Calculated properties

crystal & space group & system & theory & remark & ballistic conductance normalised to width [G₀/nm] & ballistic conductance per unit area [×10¹⁵ S/m²] & (G_bal/A)/(G_bal/A)_bulk & conductivity relative to bulk at the same constant relaxation time \\
\hline
elemental tantalum & Im-3m, no. 229 & free-standing (110) slab, 0.94 nm thick,, 4-monolayer film, J ∥ [001], 300 K & r²SCAN & not checked against measurements & 18.2 & 1.51 & 0.858 & 0.807 \\